First-principles data

Sb2S3, sheet, +1.6% uniaxial strain along a shortest lattice vector; DFT-PBE; mean distance to the nearest neighbour: 2.716 Å; height between the outermost atoms: 6.476 Å; shortest distance from S to its first shell of neighbours: 2.668 Å; longest distance from S to its first shell of neighbours: 2.914 Å; transverse strain in the plane: -0.444 %